Simulation summary

- Mn4AuC2As (space group P-6m2), neutral Mn vacancy (site 2 of 2), calculated in a cell of 32 atoms: r2SCAN meta-GGA density of states within about 0.4 eV of the Fermi level 0.477 states/eV per atom, spin polarisation near the Fermi level -24.98 %, net spin moment of the cell 37.5 μB, largest spin moment on one atom 2.774 μB
- InGaZnO4 (space group R3m), Cd atom occupying an In lattice site, 1 in every 4 substituted: HSE06 hybrid DFT (remark: doubtful: it includes the strain energy of another functional's geometry) substitution energy 3.71 eV
- ScAuAg (space group P4/nmm), (100) surface, 8.8 Å film: mTASK work function 3.14 eV
- SnAt2 (space group P63mc), two-dimensional crystal, 1 layer thick: r2SCAN meta-GGA (remark: doubtful: it includes the strain energy of another functional's geometry) formation energy -0.65 eV per atom
- Pt3NiCuAl7 (space group Amm2): r²SCAN+SOC density of states within about 0.4 eV of the Fermi level 0.357 states/eV per atom
- Hg3AsS4Br (space group P63mc), Bi atom occupying a Hg lattice site, 1 in every 12 substituted: PBEsol+D3(BJ) (remark: doubtful: it includes the strain energy of another functional's geometry) substitution energy 0.91 eV
- YZr3N4 (space group Pm-3m), Sc atom occupying a Zr lattice site, 1 in every 12 substituted: PET-OMAD-S (machine-learned potential) substitution energy -0.30 eV
- TiPtNiZn (space group I-4m2), Ta atom occupying a Ti lattice site, 1 in every 8 substituted: r²SCAN+SOC density of states within about 0.4 eV of the Fermi level 0.666 states/eV per atom
- MgCdSeTe (space group R3m), (11-20) surface, 8.8 Å slab: HISS+SOC electron affinity 3.37 eV
- RhPoBr (space group C2/m): optB88-vdW lowest optical phonon at the zone centre (negative if imaginary) 62.94 cm⁻¹
- CdHgSe2 (space group I-42d), Br substituting for Se, 1 in 16: DFT (PBEsol) substitution energy -0.06 eV
- CaZn2AlSi (space group I-4m2), (100) surface, 4.0 Å slab: HSE06 hybrid DFT (remark: doubtful: it includes the strain energy of another functional's geometry) surface energy 0.90 J/m²
- Rb2PdF6 (space group Fm-3m), (111) surface, 4.9 Å slab: sX-LDA electron affinity 4.39 eV
- LuPd2Si (space group Pnma), (100) surface, 7.1 Å slab: r2SCAN meta-GGA surface energy 1.85 J/m²
- Ni5GaBi (space group P4/mmm), Sn atom occupying a Bi lattice site, 1 in every 4 substituted: HSE06 hybrid DFT substitution energy -0.46 eV
- Pb5SSe2Te2 (space group Immm), neutral Se vacancy, 30-atom supercell, elemental reference states: optB88-vdW (remark: doubtful: it includes the strain energy of another functional's geometry) formation energy 2.54 eV
- MoNi2Si3 (space group R3m), W atom occupying a Mo lattice site, 1 in every 4 substituted: HSE12 density of states within about 0.4 eV of the Fermi level 0.251 states/eV per atom
- Y3Sc2InN6 (space group P2/m), neutral antisite Sc on the Y sublattice (site 2 of 2), 24-atom supercell, elemental reference states: DFT-LDA (remark: doubtful: it includes the strain energy of another functional's geometry) formation energy -0.18 eV
- Sr4YSe5 (space group I4/m), Zr substituting for Sr, 1 in 16: optB88-vdW (remark: doubtful: it includes the strain energy of another functional's geometry) substitution energy 2.64 eV
- Ca2CdI6 (space group P-31m), two-dimensional crystal, 2 ML: TASK electron affinity 3.13 eV
- Ba2Au4AgSi3 (space group C222): HSE06 hybrid DFT density of states within about 0.4 eV of the Fermi level 0.320 states/eV per atom
- Ba2Ir3RhGa10 (space group Cm): DFT (PBEsol) formation energy -0.51 eV per atom
- tetragonal Pt2Si: HSE06 hybrid DFT density of states within about 0.4 eV of the Fermi level 0.208 states/eV per atom
- Pt2Ge (space group P31m): DFT (PBEsol) density of states within about 0.4 eV of the Fermi level 0.215 states/eV per atom